DFT results

crystal	case	method	Si-Si distance at the transition state (a bond that the reaction forms) [Å]	C-Si distance at the transition state (a bond that the reaction forms) [Å]	Si-C distance at the transition state (a bond that the reaction breaks) [Å]	lower bound on the transition state's imaginary frequency [cm-1]
2×1-reconstructed Si(001) with all other surface sites terminated by Cl	reaction SiH3CH3(g) → SiH3* + CH3* (dissociative adsorption) at the two atoms of one dimer (bare Si and bare Si), 2.36 nm² surface cell	r2SCAN+rVV10	2.81	2.09	2.08	265